Calculations on tetragonal barium strontium niobium oxide (BaSr<sub>2</sub>Nb<sub>3</sub>O<sub>9</sub>) (P4/mmm, No. 123) (biaxial ε<sub>∥</sub> = +0.8%, (110) plane) with GGA-PBE yield a mean in-plane stress (negative in compression) of 2.274 GPa.

With GFN1-xTB (tight binding), we obtain for orthorhombic In<sub>6</sub>P<sub>5</sub>As (C222, No. 21) (biaxial ε<sub>∥</sub> = -0.8%, (001) plane) a strain-induced change in total energy of 0.790 meV per atom and a mean in-plane stress (negative in compression) of -0.596 GPa.

Calculations on orthorhombic Hg<sub>7</sub>SSe<sub>6</sub> (Imm2, No. 44) with PBE0 yield a calculated lowest direct band-gap energy E<sub>dir</sub> of 0.234 eV.

With PET-OMat-S (machine-learned potential), we obtain for fluorite-type PtIn<sub>2</sub> (remark: without LO-TO splitting) a highest-frequency Γ mode without LO–TO splitting of 127 cm^-1.

Calculations on trigonal indium gallium phosphide (InGa<sub>2</sub>P<sub>3</sub>) (P3m1, No. 156) with GGA-PBEsol yield an enthalpy of formation of -0.30 eV/atom.

With GGA-PBEsol, we obtain for tetragonal zirconium oxide (+1% uniaxial strain parallel to [001]) a strain-induced change in total energy of 0.925 meV per atom and a uniaxial stress σ (positive in tension) of 2.784 GPa.

Calculations on tetragonal AgSn<sub>2</sub> intermetallic (I4/mmm, No. 139) with GGA-PBEsol yield a theoretical density of 8.433 g/cm^3, an average nearest-neighbor distance ⟨d<sub>NN</sub>⟩ of 3.011 Å, a cell length a of 3.217 Å, a lattice parameter c of 13.13 Å and a Sn-site bond length averaged over the 12 nearest neighbours of 3.234 Å.

With GGA-PBE, we obtain for rhombohedral Ni<sub>2</sub>CuSn intermetallic (R3m, No. 160) a mean density of states in a window of roughly ±0.2 eV centred on E<sub>F</sub> of 0.494 states/eV per atom.

With EAM (force field), we obtain for trigonal ordered W<sub>0.5</sub>Mo<sub>0.5</sub>Al<sub>5</sub> (P312, No. 149) a polycrystalline shear modulus in the Voigt-Reuss-Hill approximation of 20.62 GPa, an isotropic Young's modulus in the Voigt–Reuss–Hill (VRH) scheme of 56.27 GPa, an elastic stiffness constant C<sub>11</sub> of 106.8 GPa, an elastic stiffness constant C<sub>12</sub> of 60.80 GPa, an elastic stiffness constant C<sub>13</sub> of 45.21 GPa and an elastic stiffness constant C<sub>33</sub> of 106.8 GPa.

Calculations on Be (P63/mmc) (+0.8% biaxial strain in the (0001) plane) with GGA-PBE yield a mean density of states in a window of roughly ±0.2 eV centred on E<sub>F</sub> of 0.068 states/eV per atom.

Calculations on orthorhombic ordered Ta<sub>0.5</sub>Nb<sub>0.5</sub>N (Imm2, No. 44) with GGA-PBE yield a cell volume per atom of 10.9 A^3/atom.

With GGA-PBE, we obtain for CdMnTe2 (P4/mmm) (remark: not the ground state) a magnetic moment per atom of 1.20 μB/atom.

With r²SCAN, we obtain for orthorhombic niobium osmium oxide (NbOsO<sub>4</sub>) (Cmmm, No. 65) (+2% strain along [100], no Poisson relaxation) (remark: doubtful) a maximum first-shell O–neighbour separation r<sub>max</sub> of 2.044 Å.

With GGA-PBEsol, we obtain for a sheet of ScSbTe3 an IP of 5.36 eV.

With optB88-vdW, we obtain for hexagonal close-packed metallic lithium (biaxial ε<sub>∥</sub> = +1.2%, (11-20) plane) a minimum optical phonon frequency ω<sub>min</sub> at the Γ point (imaginary modes negative) of 116.1 cm^-1.

With GGA-PBE, we obtain for Ta2O5 (C2/m) an electron effective mass m* of 0.76 m₀.

Calculations on FeCoPtNi (Pm) with GGA-PBEsol yield a mean density of states in a window of roughly ±0.4 eV centred on E<sub>F</sub> of 1.087 states/eV per atom, a spin polarization near the Fermi level of -40.78 % and a largest on-site spin moment of 2.749 μ_B.

With GGA-PBEsol, we obtain for cubic silver tantalate (AgTaO<sub>3</sub>) (Pm-3m, No. 221) a minimum optical phonon frequency ω<sub>min</sub> at the Γ point (imaginary modes negative) of 37.17 cm^-1, an average ε<sub>∞</sub> of 6.747, a zero-frequency electronic refractive index (directional average) of 2.598 and a birefringence Δn (n<sub>e</sub> − n<sub>o</sub>) of 0.000.

Calculations on monoclinic In<sub>3</sub>PAsSb (Cm, No. 8) with GGA-PBEsol yield a minimum optical phonon frequency ω<sub>min</sub> at the Γ point (imaginary modes negative) of 43.67 cm^-1.

Calculations on monoclinic Sn<sub>4</sub>Ge<sub>3</sub>Si<sub>5</sub> (Cm, No. 8) (biaxial ε<sub>∥</sub> = +1%, (010) plane) with LDA yield a maximum first-shell Si–neighbour separation r<sub>max</sub> of 2.635 Å and an ε<sub>⊥</sub> (normal to the (010) plane) of -0.519 %.

Calculations on monoclinic ordered NaAl<sub>0.5</sub>In<sub>0.5</sub>Si<sub>2</sub>O<sub>6</sub> (C2, No. 5) with PET-MAD-S 1.6 (machine-learned potential) yield a cell volume per atom of 10.8 A^3/atom.

Calculations on rhombohedral silver lithium chloride (AgLiCl<sub>2</sub>) (R-3m, No. 166) with GGA-PBEsol yield an electron effective mass m* of 0.37 m₀.

With r2SCAN+rVV10, we obtain for Ta2WCN2 (Amm2) (+1.5% uniaxial strain along [010]) a calculated band gap of 0.00 eV.

Calculations on rhombohedral TiTa<sub>6</sub> intermetallic (R-3, No. 148) (biaxial ε<sub>∥</sub> = +0.75%, (0001) plane) with EAM (force field) yield a cell volume per atom of 18.1 A^3/atom.